Calculated properties

1. Fe$_3$Al$_2$B$_2$ (Cmmm), (061) surface plane: DFT-r2SCAN WF 4.67 eV
2. InOF (Fddd): DFT-HSE06 computed E$_g$ 3.11 eV
3. NiF (P4$_2$/mmc): r2SCAN+U D$_{calc}$ 5.23 g cm⁻³
4. Bi2FeTe5 (P-1): r2SCAN+rVV10 computed E$_g$ 0.00 eV
5. ZrRuF8 (P2/m): r2SCAN+rVV10 (remark: the magnetic order is undecided) magnetization M 0.20 μB/atom
6. Ta$_3$N$_2$ (I4/mmm): DFT-r2SCAN D$_{calc}$ 15.60 g cm⁻³, energy above the convex hull of competing phases 147 meV per atom, cohesive energy (E$_{coh}$) 7.71 eV/atom, N(E$_F$) 0.45 per eV per atom
7. BaGa$_2$MoS$_6$ (P2$_1$): DFT-r2SCAN energy above the convex hull of competing phases 59 meV per atom, cohesive energy (E$_{coh}$) 4.32 eV/atom
8. K$_5$NaHg$_3$PbSn$_2$ (Amm2): r2SCAN+rVV10 D$_{calc}$ 4.95 g cm⁻³, energy above the convex hull of competing phases 27 meV per atom, cohesive energy (E$_{coh}$) 1.78 eV/atom, N(E$_F$) 0.03 per eV per atom